{"compound": "a-HfO2 with 6.7 F/nm²", "system": "reaction HfI* + 3 F* → Hf vacancy + HfF3I(g) at a top Hf atom (originally bonded to 5 F and 1 O), 1.19 nm² surface cell", "method": "HSE06-D3(BJ)//r2SCAN+rVV10", "remark": "not checked against measurements; one patch of a glass that a learned potential made; the surface is metastable, as it has a lower form", "desorption energy of the volatile etch product [eV]": 4.22}